1. TiMnO₄ (I4̄m2, no. 119): SevenNet-l3i5 (machine-learned potential) volume 11.4 Å³/atom
2. ZrVSb (I4/mmm, no. 139): r²SCAN volume 19.5 Å³/atom
3. La8SiGe7 (Cm): PET-MAD-S 1.6 (machine-learned potential) volume 26.6 Å³/atom
4. Ag₇AuGa₂Sb (Cm, no. 8): r²SCAN volume 17.8 Å³/atom